First-principles data

MACE-MPA-0+D3(BJ) (machine-learned potential) run on MgZnSn2O6 (R3) finished: shear modulus (Hill average) = 63.90 GPa, Young's modulus (Hill average) = 169.0 GPa, elastic constant C11 = 283.9 GPa, elastic constant C12 = 134.2 GPa, elastic constant C13 = 95.78 GPa, elastic constant C33 = 227.9 GPa
revPBE+D3(BJ) run on monoclinic Si2GeO6 (C2) finished: mean electron mass = 0.56 m_e
DFT (PBEsol) run on rhombohedral Be2RbBO3F2 (R32), on the lattice of KBe2BO3F2 finished: static permittivity = 4.9
GW (G0W0@PBE) run on cubic K2Te (Fm-3m) finished: calculated band gap = 3.70 eV